[r2SCAN] BaLaTaVO6 (#216): net spin moment = 0.00 Bohr magnetons per atom
[r²SCAN+rVV10] CoZnPF (#36) (remark: the magnetic order is undecided): net spin moment = 0.05 Bohr magnetons per atom
[r2SCAN] Cu2NbO3 (#13) (remark: the magnetic order is undecided): net spin moment = 0.04 Bohr magnetons per atom
[r²SCAN+U] BaCoInO4 (#140) (remark: the magnetic order is undecided): net spin moment = 0.00 Bohr magnetons per atom
[r²SCAN+rVV10] Mg3O2(TeO3) (#2): net spin moment = 0.00 Bohr magnetons per atom
[r2SCAN] Mn2PdSi (Fm-3m): net spin moment = 0.00 Bohr magnetons per atom
[r2SCAN] MoIrAl3 (Pnma) (remark: the magnetic order is undecided): net spin moment = 0.00 Bohr magnetons per atom
[r2SCAN] LaW2N3 (#10): net spin moment = 0.00 Bohr magnetons per atom